First-principles data

B2GP-PLYP-D3(BJ)//ωB97X-D3(BJ) run on gas-phase dissociative electron attachment e⁻ + dmae → (CH3)2NCH2CHO + H⁻, parent molecule: 2-dimethylaminoethoxyl radical (remark: not checked against measurements) finished: minimum energy thermochemically required for the reaction at 0 K = 0.12 eV
HSE06 run on β-silicon nitride, C interstitial, net spin 1 μB at charge +1 and 2 μB at charge 0, in a metastable form at charge +1 (remark: one vibration describes it poorly; such values missed their lab check) finished: accepting-mode phonon energy ħΩ for charge state +1, along the +1/0 configuration coordinate = 98 meV, dimensionless Huang–Rhys coupling constant S for the defect relaxing in charge state 0 from its charge +1 geometry = 35, accepting-mode phonon energy ħΩ for charge state 0, along the +1/0 configuration coordinate = 75 meV
r²SCAN+rVV10 run on SiO₂(101) surface (α-cristobalite) bearing 4.9 OH/nm² as single silanols, reaction O-H* + ZrCl4 → O-ZrCl3* + HCl (first ligand exchange), 1.63 nm² cell (remark: the saddle may be that of another motion) finished: ZPE correction to the activation barrier, relative to the adsorbed state = -0.11 eV, ΔZPE of the transition state relative to the separated reactants = -0.08 eV
RPBE ΔSCF on r²SCAN+rVV10 geometries run on clean Mo(110), C atom (bonded to H and 2 C, and to Mo of the surface; C-C 1.45 Å, C-surface Mo 2.20 Å; one of 3 alike) of intact adsorbed aniline, coverage 0.89 per nm² (remark: its lab check passed, but had no case like this) finished: binding energy Eb of the carbon 1s level with respect to the Fermi energy after calibration to one experimental line = 284.29 eV
RPBE ΔSCF on r²SCAN+rVV10 geometries run on clean Al(111), Cl atom (in Cl3MoO; bonded to Mo, and to Al of the surface; one of 3 alike) of the adsorbed product of the step MoOCl4 → MoOCl3* + Cl*, coverage 0.91 per nm² (remark: its lab check passed, but had no case like this; the product may have lower forms) finished: binding energy Eb of the chlorine 2p3/2 level with respect to the Fermi energy after calibration to one experimental line = 198.92 eV
PBEsol + a wind-force scattering model run on W (Im-3m), jump of one solute Si atom into a neighboring W vacancy, 2.74 Å jump with fractional vector 0.5, 0.5, 0.5 (remark: the same calculation in r2SCAN missed its lab check; its sign is often wrong in transition metals) finished: electron-wind coefficient K = Z*_wind ρ for current along the jump (negative for a push along the electron flow) = 51 μΩ-cm
r²SCAN+rVV10 run on amorphous silicon oxycarbide with 9% C and no H (modelled as Si42C10O64), one Cl2 molecule, at one cell's bottleneck, in a ring of 7 Si and 7 O atoms, centred 2.24 Å from the nearest atom of the undisturbed glass, closest contact Cl to O 2.63 Å, at the transition state (remark: the glass is a bond-switching model; for the intact gas, which may also react with the glass) finished: guest harm. vib. freq. (highest, glass fixed) = 540 cm-1, rigid-host harmonic frequency ω of guest mode 2 (in descending order of frequency) = 260 cm-1, 3rd highest harmonic frequency of the guest (host atoms fixed) = 220 cm-1, 4th highest harmonic normal-mode frequency of the gas species with the glass network fixed = 190 cm-1, 5th highest harmonic normal-mode frequency of the gas species with the glass network fixed = 180 cm-1
r²SCAN on HSE06 geometries run on ordered Hf₀.₅Zr₀.₅O₂ (Pc), O-O pair (Oᵢ–Oᵢ), polar orthorhombic phase, Hf and Zr in alternate (001) planes, charge +1, spin 1/2, about C1 symmetry, nucleus: O with 2 Zr at 2.07 to 2.18 Å and 1 Hf at 2.08 Å, 2.64 Å from the atom with the most spin (remark: this charge is never the stable one; in a test radical the isotropic part was over 25% off the all-electron value) finished: a_iso(¹⁷O) = -5.46 MHz, A_dip(¹⁷O) (A∥ = A_iso + 2A_dip) = -4.05 MHz